Computed values

Crystal & Space group & experimental value & Functional & Result \\
\hline
PbS (lead sulfide) & Cmcm, orthorhombic & PbS (Fm-3m): band gap 0.41 eV (bulk); PbS (rocksalt, Fm-3m): smallest direct gap 0.41 eV (300 K) & GW (G0W0@r2SCAN) & calculated E$_{g}$ (direct) 1.83 eV; quasiparticle weight at the valence band maximum 0.77; CBM quasiparticle weight Z 0.80; calculated SOC-corrected band gap 1.41 eV; calculated min. direct gap (incl. SOC) 1.41 eV \\
C$_{22}$H$_{18}$N$_{4}$O$_{6}$ & P-1, triclinic & - & r2SCAN+rVV10 & calculated E$_{g}$ (direct) 2.26 eV \\
Sr$_{2}$Sn(Se$_{4}$)(OH)$_{6}$·6H$_{2}$O & P-1, triclinic & - & HSE06 & calculated E$_{g}$ (direct) 1.57 eV; calculated SOC-corrected band gap 1.46 eV; calculated min. direct gap (incl. SOC) 1.56 eV \\
CoSi(BO$_{3}$)$_{2}$ & R-3, rhombohedral & - & HSE06 & calculated E$_{g}$ (direct) 5.02 eV \\
langbeinite-type Cs$_{2}$Mg$_{2}$W$_{3}$O$_{12}$ & - & - & HSE06 & calculated E$_{g}$ (direct) 6.41 eV; calculated SOC-corrected band gap 6.38 eV; calculated min. direct gap (incl. SOC) 6.40 eV \\
FrYS$_{2}$ & P6$_{3}$/mmc, hexagonal & - & HSE06 & calculated E$_{g}$ (direct) 3.50 eV; calculated SOC-corrected band gap 2.94 eV; calculated min. direct gap (incl. SOC) 3.42 eV \\
C$_{9}$H$_{15}$NO$_{7}$ & Cc, monoclinic & - & HSE06 & calculated E$_{g}$ (direct) 6.55 eV; calculated SOC-corrected band gap 6.50 eV \\
Cd$_{2}$SbP$_{2}$I & C2/c, monoclinic & - & HSE06 & calculated E$_{g}$ (direct) 2.31 eV; calculated SOC-corrected band gap 1.98 eV; calculated min. direct gap (incl. SOC) 2.30 eV \\